Computed values

## Sr2CuZn2Sb3 (P63/mmc), neutral Zn-on-Cu antisite, 48-atom cell
DFT-PBEsol results
remark: doubtful: the moment doesn't fit the electron count, so bands are partly filled on this k-mesh
computed ε(lowest unoccupied) − ε(highest occupied): 0.000 eV

## Ca8PN4 (F-43m)
PET-OMat-S (machine-learned potential) results
lowest ω_opt(Γ) (< 0 if imaginary): -54.40 cm-1

## Mg₃HfZr₁₂ (P4/mmm, #123), neutral zirconium vacancy defect (site 2 of 5), 32-atom cell, from the pure elements
optB88-vdW results
remark: doubtful: it includes the strain energy of another functional's geometry
defect formation energy: 2.17 eV

## Cs₃LaI₆ (P4₂/m, #84), potassium-for-cesium substitution (next to 2 Cs and 8 I), 1 in 12
DFT (LDA) results
remark: doubtful: it includes the strain energy of another functional's geometry
ΔE_sub: 0.34 eV

## AgZn₂GaSe₄ (Pm, #6), indium-for-gallium substitution, 1 in 4
DFT-HSE06 results
computed largest gap near E_F: 0.550 eV
computed ε(lowest unoccupied) − ε(highest occupied): 0.550 eV

## AlGaS2F2 (Pm)
AFQMC results
crystal binding energy relative to isolated atoms: 4.307 eV/atom

## Cu₄Hf₂Se₅S (Pm, #6)
PET-MAD-S 1.6 (machine-learned potential) results
G_Hill: 22.21 GPa
E_Hill: 56.72 GPa
ω_max(Γ) of the simulation cell: 325.9 cm-1
mixing energy relative to Cu₂HfS₃ and Cu₂HfSe₃ in the P21/m structure: -0.274 meV/atom
Hill-averaged Poisson ratio: 0.277
aggregate compressional wave velocity V_P: 3.246 km/s

## Cu2P (P4/nmm)
DFT-PBEsol results
remark: without LO-TO splitting
highest Γ-point phonon frequency: 373 cm-1

## CsBH₄, (001)-cut slab, about 14 Å thick (on the ordered crystal's own axes), with Br for the outermost H
PBEsol+D3(BJ) results
computed band gap: 0.00 eV

## rhombohedral perovskite LaNiO₃, silicon-for-nickel substitution, 1 in 8
DFT-HSE06 results
mean density of states in a window of roughly ±0.4 eV centred on E_F: 0.017 states/eV per atom
net spin magnetisation per cell: 8 μB
largest on-site spin moment: 1.608 μB

## CrFe₃Sb₄ (P3̄m1, #164), (101̄0) face, 6.8 Å film
TM results
remark: doubtful: it includes the strain energy of another functional's geometry
surface energy per unit area: 1.50 J m⁻²

## Rh₂Co₄Pt (R3m, #160), (112̄0) face, 6.5 Å film
vdW-DF2 results
magnetic moment per atom: 1.19 μB/atom